compound & symmetry & case & observed & method & remark & result \\
\hline
lanthanum lutetium oxide & P3m1, No. 156 & +2.4% biaxial strain in the (0001) plane, other dimensions held & - & PBE+D3(BJ) & - & strain energy 17.20 meV per atom; average of the two in-plane principal stresses (tension taken as positive) 7.698 GPa \\
Sb2SeTe2 & - & freestanding sheet, +1% uniaxial strain along a shortest lattice vector, other dimensions held & - & PBE+D3(BJ)+SOC & doubtful & ionization energy 5.38 eV \\
Nb3WO8 & P2/m & at 20 GPa & - & DFT (PBE) & - & DOS within ~0.4 eV of EF 0.397 states/eV per atom \\
Zn5CdO6 & P3m1, No. 156 & -1.5% biaxial strain in the (0001) plane & - & DFT (PBE) & - & (0001) out-of-plane strain 1.336 % \\
NiPdGe2 & P4mm, No. 99 & - & - & DFT (PBEsol) & - & cell volume per atom 14.1 Å^3/atom \\
InGaO3 & P63/mmc & - & InGaO3 (β-Ga2O3 type, C2/m): band gap 3.3 eV (approximate) & DFT (PBE) & - & calculated smallest direct gap 1.522 eV \\
InBCO & - & sheet & - & PW91 & doubtful & ionization energy 7.35 eV \\
Na2NiP2O7 & C2/c & - & - & PBE+U & - & net spin moment 0.17 μB/atom \\
iron & Fm-3m, No. 225 & +4.5% biaxial strain in the (110) plane & unstrained Fe (fcc, Fm-3m): ordered moment 0.7 μB (for Fe, metastable fcc phase) & DFT (r2SCAN) & - & DOS within ~0.2 eV of EF 0.781 states/eV per atom; Fermi-surface average of vF 4.306 10⁵ m/s; spin polarization around the Fermi energy -67.28 %; largest on-site spin moment 2.707 Bohr magnetons \\
Cr2Fe2C & P4/mmm & +2% uniaxial strain along [001] & - & DFT (PBE) & doubtful & strain energy 6.523 meV per atom; tension-positive uniaxial stress 10.41 GPa \\
1T-vanadium disulfide & - & on the lattice of VSe2 & - & LDA (VWN) & doubtful & net spin moment 0.09 μB/atom \\
ordered HgS0.5Se0.5 & P3m1, No. 156 & - & - & DFT (PBEsol) & - & E_f -0.22 eV per atom \\